Calculated properties

According to HSE06-D3(BJ)//r2SCAN+rVV10 with a CCSD(T) cluster correction, the etch step (*O)2SiF2 + HCl(g) + H2O(g) → (*O)SiClF2 + *OH + H2O(g) (HCl breaking the Si-O back bond, with H2O as the proton's relay) on α-quartz SiO2(0001) with 9.7 geminal silanols per nm² (1.44 nm² cell) (remark: not checked against measurements; a proton is already shared or passed in the adsorbed state) has a total adsorption energy of the two co-adsorbed reactants (negative for exothermic adsorption) of -0.93 eV.
According to HSE06-D3(BJ)//r2SCAN+rVV10 with a ωB97M-V cluster correction, the etch step (*N)2(*NH)SiF + HF(g) + H2O(g) → (*N)2SiF2···*NH2 + H2O(g) (HF adding across the Si-N back bond (to *NH), with H2O as the proton's relay; biaxially strained by +4%) on β-Si3N4(0001) with 6.0 × 10¹⁴ NH2/cm² and 6.0 × 10¹⁴ NH/cm² (supercell cross-section 1.62 nm²) (remark: not checked against measurements) has a total adsorption energy of the two co-adsorbed reactants (negative for exothermic adsorption) of -1.30 eV.